First-principles data

When hexagonal Al3Co (space group No. 194) (under uniaxial strain of +2.25% in the [0001] direction) is calculated with DFT-HSE06, the average volume per atom is 14 Å3/atom.
We ran DFT-PBEsol on orthorhombic chromium ditelluride (CrTe2) (space group No. 58) (+0.5% isotropic strain within the (001) plane) (remark: not the ground state) and found that its average volume per atom is 23 Å3/atom.